DFT results

When a surface O atom (bonded to H and Zr; accepting an H bond from O; 0.4 Å above the adsorbate-free surface's top heavy atom) beside intact adsorbed H2O2 on hydroxylated monoclinic ZrO2(-111), with 4.5 bridging OH per nm² (coverage 0.75 per nm²) is calculated with PBEsol ΔSCF on r²SCAN+rVV10 geometries (remark: its lab check passed, but had no case like this; at best metastable, as a reacted form is lower; a bond of the surface opens), the binding energy Eb of the oxygen 1s level with respect to the vacuum level of the surface without adsorbates (calibrated to one measured line) is 536.03 eV and the ΔBE(O 1s) vs. the substrate peak is 1.20 eV.

We ran PBEsol ΔSCF on r²SCAN+rVV10 geometries on a surface O atom (bonded to H and 3 Y; 0.2 Å above the adsorbate-free surface's top heavy atom) beside reacted HBr (split into Br (on Y) and H (on O)) on uncovered (111) face of Y2O3 in its bixbyite form (adsorbed at a surface density of 0.52 × 10¹⁴ per cm²) (remark: its lab check passed, but had no case like this; other products may be lower) and found that its binding energy Eb of the oxygen 1s level with respect to the vacuum level of the surface without adsorbates (calibrated to one measured line) is 536.47 eV and its ΔBE(O 1s) vs. the substrate peak is 2.43 eV.

When a surface O atom (bonded to 2 H and Al; donating an H bond to O; 0.1 Å below the adsorbate-free surface's top heavy atom) beside intact adsorbed aniline on α-Al2O3 with a hydroxylated (0001) facet carrying terminal OH at 5.1 nm⁻² and bridged OH at 5.1 nm⁻² (adsorbed at a surface density of 0.73 × 10¹⁴ per cm²) is calculated with HSE06 ΔSCF on r²SCAN+rVV10 geometries (remark: at best metastable, as a reacted form is lower; a bond of the surface opens), the binding energy Eb of the oxygen 1s level with respect to the vacuum level of the surface without adsorbates (calibrated to one measured line) is 539.43 eV and the ΔBE(O 1s) vs. the substrate peak is 2.94 eV.

When an O atom (in C6H15O3Si; bonded to C and Si; one of 2 alike) of reacted Si(OEt)4 (split into C6H15O3Si (on Hf and O) and C2H5O (on Hf)) on F-terminated monoclinic HfO2(001) (7.6 bridging F/nm²) (adsorbed at a surface density of 0.95 × 10¹⁴ per cm²) is calculated with r²SCAN ΔSCF on r²SCAN+rVV10 geometries (remark: its lab check passed, but had no case like this; one of several forms of this termination; the surface is metastable, as it has a lower form; other products may be lower), the binding energy Eb of the oxygen 1s level with respect to the vacuum level of the surface without adsorbates (calibrated to one measured line) is 537.94 eV, the ΔBE(O 1s) vs. the substrate peak is 1.50 eV, the O 1s BE shift from the substrate line (initial-state part only) is 0.03 eV and the final-state relaxation term in BE(O 1s) − BE(substrate O 1s) is 1.47 eV.

We ran HSE06 ΔSCF on r²SCAN+rVV10 geometries on an O atom (in C3H8AlO2; bonded to H and Al) of the adsorbed product of the step O-AlMe(OiPr)* + H2O → O-Al(OH)(OiPr)* + CH4 (earlier: AlMe2(OiPr) monomer binds at O-H and loses Me as CH4) on amorphous Ta2O5 with 4.7 OH groups/nm² (adsorbed at a surface density of 0.79 × 10¹⁴ per cm²) (remark: its lab check passed, but had no case like this; one small patch, and a learned potential made the glass; the surface is metastable, as it has a lower form; the product may have lower forms) and found that its binding energy Eb of the oxygen 1s level with respect to the vacuum level of the surface without adsorbates (calibrated to one measured line) is 535.85 eV and its ΔBE(O 1s) vs. the substrate peak is 0.54 eV.

We ran HSE06 ΔSCF on r²SCAN+rVV10 geometries on an O atom (in C4H8O; bonded to C, and to Si of the surface) of reacted butanal (turned into C5H11O (with CH3 from the slab, on Si)) on amorphous SiO2 with 2.1 OSiMe3 and 2.1 OH per nm² (coverage 0.69 per nm²) (remark: its lab check passed, but had no case like this; one small patch, and a learned potential made the glass; the surface is metastable, as it has a lower form; other products may be lower) and found that its binding energy Eb of the oxygen 1s level with respect to the vacuum level of the surface without adsorbates (calibrated to one measured line) is 536.51 eV and its ΔBE(O 1s) vs. the substrate peak is -1.03 eV.

We ran HSE06 ΔSCF on r²SCAN+rVV10 geometries on a surface O atom (bonded to H and Ti, and to Hf of the adsorbate; 0.5 Å above the adsorbate-free surface's top heavy atom) beside intact adsorbed HfI4 on hydroxylated anatase TiO2 (001) facet with 4.7 singly coordinated OH groups per nm² (adsorbed at a surface density of 0.78 × 10¹⁴ per cm²) (remark: its lab check passed, but had no case like this; the real surface's full reconstruction is left out) and found that its binding energy Eb of the oxygen 1s level with respect to the vacuum level of the surface without adsorbates (calibrated to one measured line) is 537.63 eV and its ΔBE(O 1s) vs. the substrate peak is 1.87 eV.

When a surface O atom (bonded to H and 2 La, and to Hf of the adsorbate; 0.2 Å above the adsorbate-free surface's top heavy atom) beside the adsorbed product of the step O-Hf(NEtMe)3* + H2O → O-Hf(NEtMe)2(OH)* + HNEtMe (earlier: Hf(NEtMe)4 binds at O-H and loses NEtMe as HNEtMe) on hydroxylated hexagonal La2O3(0001), with 10.0 OH per nm² (coverage 0.83 per nm²) is calculated with PBEsol ΔSCF on r²SCAN+rVV10 geometries (remark: its lab check passed, but had no case like this; one of several forms of this termination; the surface is metastable, as it has a lower form; the product may have lower forms; a little less sure, as it converged slowly), the binding energy Eb of the oxygen 1s level with respect to the vacuum level of the surface without adsorbates (calibrated to one measured line) is 535.06 eV.

We ran r²SCAN ΔSCF on r²SCAN+rVV10 geometries on a surface O atom (bonded to 3 Mg, and to Mg of the adsorbate; level with the adsorbate-free surface's top heavy atom) beside the adsorbed product of the step O-Mg(C5H5)* + O3 → O-Mg(C5H5O3)* (earlier: MgCp2 binds at O-H and loses Cp as CpH) on OH-terminated MgO(111) with a bridging OH density of 13.1 nm⁻² (adsorbed at a surface density of 1.09 × 10¹⁴ per cm²) (remark: its lab check passed, but had no case like this; the product may have lower forms) and found that its binding energy Eb of the oxygen 1s level with respect to the vacuum level of the surface without adsorbates (calibrated to one measured line) is 531.39 eV, its ΔBE(O 1s) vs. the substrate peak is -0.84 eV, its O 1s BE shift from the substrate line (initial-state part only) is -0.91 eV and its final-state relaxation term in BE(O 1s) − BE(substrate O 1s) is 0.07 eV.

We ran PBEsol ΔSCF on r²SCAN+rVV10 geometries on an O atom (bonded to S, and to Ru of the surface) of intact adsorbed SO2 on H_fcc/Ru(0001) at θ_H = 1 (adsorbed at a surface density of 0.99 × 10¹⁴ per cm²) (remark: a bond of the surface opens) and found that its EB(O 1s) (EF = 0, calibrated to one experimental line) is 530.43 eV.

We ran PBEsol ΔSCF on r²SCAN+rVV10 geometries on a surface O atom (bonded to H and Zn, and to Zn of the adsorbate; donating an H bond to O; 0.6 Å above the adsorbate-free surface's top heavy atom) beside the adsorbed product of the step O-ZnEt* + H2O2 → O-Zn(OEt)* + H2O (earlier: ZnEt2 binds at O-H and loses Et as C2H6) on hydroxylated wurtzite ZnO(0001) with a bridging OH density of 5.6 × 10¹⁴ cm⁻² (adsorbed at a surface density of 0.92 × 10¹⁴ per cm²) (remark: its lab check passed, but had no case like this; the slab has an unscreened polarization field; the slab's own field lowers the top's lines by roughly 0.2 eV against the substrate's; the product may have lower forms) and found that its binding energy Eb of the oxygen 1s level with respect to the vacuum level of the surface without adsorbates (calibrated to one measured line) is 534.43 eV and its ΔBE(O 1s) vs. the substrate peak is 0.90 eV.

When an O atom (bonded to C, and to Ti of the surface) of intact adsorbed COS on bare C54-TiSi2(001) (coverage 0.64 per nm²) is calculated with RPBE ΔSCF on r²SCAN+rVV10 geometries (remark: its lab check passed, but had no case like this; the thin slab distorts; the surface is metastable, as it has a lower form; partly dissociated, with a bond stretched by over 18%), the EB(O 1s) (EF = 0, calibrated to one experimental line) is 530.84 eV.